{"compound": "(100) V₂WCr₃ surface", "space_group": "No. 65", "system": "6.2 Å thick film", "method": "HSE06", "remark": "doubtful: it includes the strain energy of another functional's geometry", "surface energy [J/m2]": 3.6}